Computed values

Ni7Pt2 (P-31m); LDA; mean density of states in a window of roughly ±0.2 eV centred on EF: 1.709 states/eV per atom; spin polarization near EF: -71.33 %; largest single-site spin moment (m_max): 0.674 μ_B
TiMoS2Te2 (P-6m2), +2.25% biaxial strain in the (0001) plane, other dimensions held; rev-vdW-DF2; mean density of states in a window of roughly ±0.2 eV centred on EF: 0.649 states/eV per atom; spin polarization near EF: 32.68 %; largest single-site spin moment (m_max): 0.189 μ_B; E(ε) − E(0): 10.08 meV per atom; mean in-plane stress (negative in compression): 3.449 GPa
monoclinic Mn2V6Zr (C2/m); rVV10; mean density of states in a window of roughly ±0.2 eV centred on EF: 1.098 states/eV per atom
Ti2VMoC4 (C2/m); HSE06; mean density of states in a window of roughly ±0.2 eV centred on EF: 0.310 states/eV per atom
tetragonal La2NP (P4/nmm); WC; mean density of states in a window of roughly ±0.2 eV centred on EF: 0.154 states/eV per atom
cubic AuPt4Tb (F-43m), lattice fixed to that of TbNi4Au; PBEsol; mean density of states in a window of roughly ±0.2 eV centred on EF: 1.421 states/eV per atom; spin polarization near EF: -75.42 %; largest single-site spin moment (m_max): 5.910 μ_B
VRuCoSi3 (Pmm2); HSE06; mean density of states in a window of roughly ±0.2 eV centred on EF: 0.279 states/eV per atom
tetragonal Ti2FeSi2 (P4/mbm), biaxially strained by +0.5% in the (100) plane; BEEF-vdW; mean density of states in a window of roughly ±0.2 eV centred on EF: 0.564 states/eV per atom; spin polarization near EF: -4.24 %; largest single-site spin moment (m_max): 1.044 μ_B